Simulation summary

crystal; symmetry; method; result; observed
titanium orthosilicate (TiSiO₄); I4̄; PBE; "elastic constant C33 116.7 GPa; elastic constant C44 32.77 GPa; Poisson's ratio from the Hill-averaged bulk and shear moduli 0.372; longitudinal sound speed in the polycrystalline material 8.206 km s⁻¹; transverse acoustic velocity v_T in polycrystalline form 3.704 km s⁻¹; Debye temperature from elastic constants 451.2 K"; -
Sr2ZrSnO6; P4/mmm; PBE; "elastic constant C33 297.9 GPa; elastic constant C44 76.40 GPa; Poisson's ratio from the Hill-averaged bulk and shear moduli 0.251; longitudinal sound speed in the polycrystalline material 6.876 km s⁻¹; transverse acoustic velocity v_T in polycrystalline form 3.964 km s⁻¹; Debye temperature from elastic constants 540.8 K"; -
S1 Se1 Zr1; P3m1; PBE+D3(BJ); "elastic constant C33 47.41 GPa; elastic constant C44 13.55 GPa"; -
lonsdaleite (carbon); P6₃/mmc; PBE; "elastic constant C33 1292 GPa; elastic constant C44 465.1 GPa; Poisson's ratio from the Hill-averaged bulk and shear moduli 0.064; Vickers hardness H_V from an empirical formula 79.86 GPa; longitudinal sound speed in the polycrystalline material 18.07 km s⁻¹; transverse acoustic velocity v_T in polycrystalline form 12.33 km s⁻¹"; C (diamond, Fd-3m): Poisson's ratio 0.07 (indenter), hardness 8000 kgf/mm², longitudinal speed of sound 18000 m/s (average value), transverse speed of sound 12.8 km/s
TaNbN; P4/nmm; PBE; "elastic constant C33 364.4 GPa; elastic constant C44 87.30 GPa"; -
wurtzite indium monophosphide; -; LDA; "elastic constant C33 138.3 GPa; elastic constant C44 27.58 GPa; Poisson's ratio from the Hill-averaged bulk and shear moduli 0.296; Vickers hardness H_V from an empirical formula 5.047 GPa; longitudinal sound speed in the polycrystalline material 4.869 km s⁻¹; transverse acoustic velocity v_T in polycrystalline form 2.621 km s⁻¹"; InP (F-43m): Poisson's ratio 0.36, microindentation hardness 4.1 GPa, longitudinal speed of sound 5.13 km/s, transverse speed of sound 3.08 km/s
carborundum (SiC); R3̄m; r2SCAN; "elastic constant C33 520.0 GPa; elastic constant C44 132.4 GPa; Poisson's ratio from the Hill-averaged bulk and shear moduli 0.164; longitudinal sound speed in the polycrystalline material 12.03 km s⁻¹; transverse acoustic velocity v_T in polycrystalline form 7.628 km s⁻¹; Debye temperature from elastic constants 1125 K"; "SiC (P63mc): Poisson's ratio 0.17 (ceramic, X-ray elastic constant from (2.0.15) plane, sintered, textured, X-ray diffraction under bending), longitudinal speed of sound 12.13 km/s (ceramic, pressureless sintered Enhanced Hexoloy, residual porosity, density 3.156 g/cm3, ultrasonic); SiC (phase not stated): transverse speed of sound 7.57 km/s (typical polycrystalline ceramic, density 3.16 g/cm3), Debye temperature 1150 K (300 K)"
InAlP2; P3m1; PBEsol; "elastic constant C33 153.1 GPa; elastic constant C44 30.24 GPa"; -
Hg1 S2 Zn1; R3m; PBE+D3(BJ); "elastic constant C33 120.1 GPa; elastic constant C44 18.70 GPa; Poisson's ratio from the Hill-averaged bulk and shear moduli 0.355; longitudinal sound speed in the polycrystalline material 3.900 km s⁻¹; transverse acoustic velocity v_T in polycrystalline form 1.851 km s⁻¹; Debye temperature from elastic constants 219.1 K"; -
Pb3 S1 Se1 Te1; P3m1; LDA; "elastic constant C33 80.91 GPa; elastic constant C44 52.84 GPa; Poisson's ratio from the Hill-averaged bulk and shear moduli 0.269; longitudinal sound speed in the polycrystalline material 3.494 km s⁻¹; transverse acoustic velocity v_T in polycrystalline form 1.965 km s⁻¹; Debye temperature from elastic constants 212.8 K"; -
Cd3 S2 Se1; I4̄m2; PBE+D3(BJ); "elastic constant C33 65.94 GPa; elastic constant C44 22.18 GPa; Poisson's ratio from the Hill-averaged bulk and shear moduli 0.377; longitudinal sound speed in the polycrystalline material 3.887 km s⁻¹; transverse acoustic velocity v_T in polycrystalline form 1.726 km s⁻¹; Debye temperature from elastic constants 194.6 K"; -
MgZnO2; P3m1; BLYP; "elastic constant C33 176.8 GPa; elastic constant C44 45.56 GPa; Poisson's ratio from the Hill-averaged bulk and shear moduli 0.317; longitudinal sound speed in the polycrystalline material 6.678 km s⁻¹; transverse acoustic velocity v_T in polycrystalline form 3.460 km s⁻¹; Debye temperature from elastic constants 496.4 K"; -
Sn2Mg3As2O2; I4/mmm; WC; "elastic constant C33 84.22 GPa; elastic constant C44 29.91 GPa"; -
Al1 In1 N2; P3m1; PBEsol; "elastic constant C33 311.4 GPa; elastic constant C44 59.84 GPa; Poisson's ratio from the Hill-averaged bulk and shear moduli 0.305; Vickers hardness H_V from an empirical formula 10.97 GPa; longitudinal sound speed in the polycrystalline material 6.890 km s⁻¹; transverse acoustic velocity v_T in polycrystalline form 3.648 km s⁻¹"; -
Bi1 Li2 Nb1 O6; P4/m; PBEsol; "elastic constant C33 395.4 GPa; elastic constant C44 50.06 GPa; Poisson's ratio from the Hill-averaged bulk and shear moduli 0.267; longitudinal sound speed in the polycrystalline material 6.369 km s⁻¹; transverse acoustic velocity v_T in polycrystalline form 3.588 km s⁻¹; Debye temperature from elastic constants 518.9 K"; -
Al3 As1 B2 P4; R3m; PBEsol; "elastic constant C33 246.2 GPa; elastic constant C44 47.88 GPa; Poisson's ratio from the Hill-averaged bulk and shear moduli 0.255; Vickers hardness H_V from an empirical formula 8.645 GPa; longitudinal sound speed in the polycrystalline material 7.739 km s⁻¹; transverse acoustic velocity v_T in polycrystalline form 4.439 km s⁻¹"; -
In2GaAlO6; P-6m2; PBEsol; "elastic constant C33 297.7 GPa; elastic constant C44 102.1 GPa; Poisson's ratio from the Hill-averaged bulk and shear moduli 0.311; longitudinal sound speed in the polycrystalline material 6.957 km s⁻¹; transverse acoustic velocity v_T in polycrystalline form 3.647 km s⁻¹; Debye temperature from elastic constants 542.2 K"; -
CdTiO2Se; P4/mmm; RPBE; "elastic constant C33 102.5 GPa; elastic constant C44 25.45 GPa; Poisson's ratio from the Hill-averaged bulk and shear moduli 0.268; longitudinal sound speed in the polycrystalline material 5.583 km s⁻¹; transverse acoustic velocity v_T in polycrystalline form 3.142 km s⁻¹; Debye temperature from elastic constants 408.2 K"; -
B1 Ga1 P2; P4̄m2; AM05; "elastic constant C33 224.8 GPa; elastic constant C44 100.6 GPa; Poisson's ratio from the Hill-averaged bulk and shear moduli 0.206; Vickers hardness H_V from an empirical formula 12.74 GPa; longitudinal sound speed in the polycrystalline material 7.776 km s⁻¹; transverse acoustic velocity v_T in polycrystalline form 4.733 km s⁻¹"; -
Mo2 S8 Ta1 W1; P3m1; GFN1-xTB (tight binding); "elastic constant C33 88.94 GPa; elastic constant C44 7.13 GPa"; -
As1 Ga3 N1 P1; P3m1; PBEsol; "elastic constant C33 197.0 GPa; elastic constant C44 44.03 GPa; Poisson's ratio from the Hill-averaged bulk and shear moduli 0.290; Vickers hardness H_V from an empirical formula 6.693 GPa; longitudinal sound speed in the polycrystalline material 5.423 km s⁻¹; transverse acoustic velocity v_T in polycrystalline form 2.950 km s⁻¹"; -
La1 N3 Sc2; P3̄m1; r2SCAN; "elastic constant C33 378.9 GPa; elastic constant C44 112.5 GPa"; -
wurtzite gallium monoarsenide; -; PBE; "elastic constant C33 136.6 GPa; elastic constant C44 31.63 GPa; Poisson's ratio from the Hill-averaged bulk and shear moduli 0.240; Vickers hardness H_V from an empirical formula 5.860 GPa; longitudinal sound speed in the polycrystalline material 4.758 km s⁻¹; transverse acoustic velocity v_T in polycrystalline form 2.784 km s⁻¹"; "GaAs (F-43m): Poisson's ratio 0.24, longitudinal speed of sound 5.12 km/s, transverse speed of sound 3.35 km/s (single crystal, 300 K, piezoelectrically active shear mode); GaAs (phase not stated): Knoop hardness 750 kgf/mm² (single crystal, 25 g indentation load)"
MgHfO3; R3m; r2SCAN; "elastic constant C33 201.3 GPa; elastic constant C44 5.17 GPa; Poisson's ratio from the Hill-averaged bulk and shear moduli 0.415"; -